Crystal; System; Functional; Remark; Result
amorphous SiO2 surface bearing 4.1 OH groups per nm²; "reaction O-[C3H9Si]* + MoOCl4 → O-MoOCl3* + [C3H9Si]Cl at a full inhibitor layer of (dimethylamino)trimethylsilane (bound by SiMe3(NMe2) + H* → SiC3H9* + C2H7N; 2.8 per nm²), less one molecule per cell,, 1.45 nm² cell"; HSE06-D3(BJ)//r²SCAN+rVV10; "not checked against measurements; from a constrained structure, not a true saddle; one patch of a glass that a learned potential made; the slab has a lower form"; "ETS relative to the separated reactants 1.41 eV; activation energy Ea referenced to the adsorbed state 2.16 eV"
TiN(111), with a full layer of O in the places of the next N, and H on one O in three, carrying the product of O-H* + MoO2Cl2 → O-MoO2Cl* + HCl; reaction MoO2Cl* + H2 → (MoO2Cl·H2)* (with its H-H bond parted), 0.93 nm² cell; optB88-vdW//r²SCAN+rVV10; "not checked against measurements; other bonds change too"; "ETS relative to the separated reactants 2.13 eV; largest step barrier relative to a minimum on the path 1.96 eV; energy of the adsorbed products relative to the separated reactants, with surface annealing -1.10 eV"
amorphous Al2O3 surface bearing 7.2 OH groups per nm²; "reaction O-H* + MoO2Cl2 → O-MoO2Cl* + HCl at a full inhibitor layer of 1,2,4-triazole (bound by triazole + OH* → C2H2N3* + H2O; 2.7 per nm²), 1.11 nm² cell"; optB88-vdW//r²SCAN+rVV10; "not checked against measurements; from a constrained structure, not a true saddle; one patch of a glass that a learned potential made; the slab has a lower form"; "ETS relative to the separated reactants -0.39 eV; activation energy Ea referenced to the adsorbed state 0.97 eV"
bare Ru(0001); "reaction RuCp2 → C10H9Ru* + H* (by C-H scission; RuCp2 = bis(cyclopentadienyl)ruthenium) at a full inhibitor layer of bis(dimethylamino)dimethylsilane (bound by SiMe2(NMe2)2 → SiC6H17N2* + ½ H2; 1.9 per nm²), 1.57 nm² cell"; rev-vdW-DF2//r²SCAN+rVV10; "not checked against measurements; an unconfirmed saddle; the inhibitors move aside, over an unknown barrier"; "ETS relative to the separated reactants 0.84 eV; activation energy Ea referenced to the adsorbed state 1.50 eV; change in transition-state energy on inhibition, inhibited minus uninhibited, most favourable site on each surface 2.56 eV"
NH2/NH-terminated amorphous Si3N4 (4.3 NH2/nm², 4.3 NH/nm²); "reaction N-[C3H7Cl2Si]* + MoCl5 → N-MoCl4* + [C3H7Cl2Si]Cl at a full inhibitor layer of trichloro(propyl)silane (bound by Si(nPr)Cl3 + H* → SiC3H7Cl2* + HCl; 2.6 per nm²), 1.16 nm² cell"; r²SCAN+rVV10; "not checked against measurements; from a constrained structure, not a true saddle; its edge-sharing tetrahedra may be unusually reactive; one patch of a glass that a learned potential made; the slab has a lower form"; "ETS relative to the separated reactants 3.05 eV; activation energy Ea referenced to the adsorbed state 3.81 eV"
amorphous HfO2 surface bearing 6.7 OH groups per nm²; "reaction [C6H5N]H* + HfCp(NMe2)3 → [C6H5N]Hf(C5H5)(NMe2)2* + HNMe2 (HfCp(NMe2)3 = (cyclopentadienyl)tris(dimethylamido)hafnium) at a full inhibitor layer of aniline (bound by aniline + OH* → C6H6N* + H2O; 4.2 per nm²), less one molecule per cell,, 1.19 nm² cell"; ωB97M-V//r²SCAN+rVV10; "not checked against measurements; an unconfirmed saddle; one patch of a glass that a learned potential made"; "ETS relative to the separated reactants 0.65 eV; activation energy Ea referenced to the adsorbed state 1.59 eV"
Sc2O3 in non-crystalline form; reaction Sc-O + H2O → Sc-OH + H-O of one molecule with one Sc-O bond, at one 2.14 Å bond picked as typical, with the attacked Sc bonded to 6 O, and the leaving O to 4 Sc at angles of 97°, 98° and 118° to the bond; r²SCAN+rVV10; "barely checked against measurements; a learned potential made the glass; other bonds change too; probably about 0.2 eV too low, to judge by coupled cluster on molecules; the search is unsure in glasses with a metal; the attacked bond doesn't fully break"; "relative TS energy ΔETS (w.r.t. the gas-phase reactant and guest-free glass) 1.58 eV; activation barrier ΔE‡ referenced to the molecule's most stable precursor state at the bond 0.19 eV"
native copper oxide modeled as Cu2O(100) with 5.6 bridging OH nm⁻²; reaction O-H* + Ru(PhEt)(Et-chd) → O-Ru(PhEt)(Et-chd·H)* (Ru(PhEt)(Et-chd) = (1-ethyl-1,4-cyclohexadiene)(ethylbenzene)ruthenium), 1.43 nm² cell; rev-vdW-DF2//r²SCAN+rVV10; "r2SCAN+rVV10 missed its lab check on barriers; a lower path may exist"; ETS relative to the separated reactants 0.71 eV
clean W(110); "reaction Mo(NtBu)2(NMe2)2 → Mo(NtBu)(NMe2)2* + NtBu* (Mo(NtBu)2(NMe2)2 = bis(tert-butylimido)bis(dimethylamido)molybdenum) at a full inhibitor layer of trimethoxy(propyl)silane (bound by Si(nPr)(OMe)3 → SiC5H13O2* + CH2O* + ½ H2; 2.0 per nm²), 1.48 nm² cell"; optB88-vdW//r²SCAN+rVV10; "not checked against measurements; from a constrained structure, not a true saddle; its electronic state is in doubt"; "ETS relative to the separated reactants 7.24 eV; activation energy Ea referenced to the adsorbed state 8.41 eV; change in transition-state energy on inhibition, inhibited minus uninhibited, most favourable site on each surface 11.74 eV"
non-crystalline SiCN hydrogenated to 39 at.% H (cell formula Si36N22C28H54); reaction Si-CH3 + H2S → Si-SH + CH4 of one molecule with one Si-CH3 bond, at one 1.87 Å bond picked for a low product, with the attacked Si bonded to 2 N and 2 C, and the leaving C to 3 H and 1 Si at angles of 109°, 110° and 114° to the bond; r²SCAN+rVV10; "barely checked against measurements; the glass is a bond-switching model; other bonds change too; probably about 0.2 eV too low, to judge by coupled cluster on molecules"; "relative TS energy ΔETS (w.r.t. the gas-phase reactant and guest-free glass) 1.75 eV; activation barrier ΔE‡ referenced to the molecule's most stable precursor state at the bond 1.99 eV"
ZrO2 in non-crystalline form; reaction Zr-O + NH3 → Zr-NH2 + H-O of one molecule with one Zr-O bond, lowest found in a search over such bonds; r²SCAN on r²SCAN+rVV10 geometries; "barely checked against measurements; a learned potential made the glass; probably about 0.2 eV too low, to judge by coupled cluster on molecules; the search is unsure in glasses with a metal; the molecule may have easier ways to react; the attacked bond doesn't fully break"; relative TS energy ΔETS (w.r.t. the gas-phase reactant and guest-free glass) 0.56 eV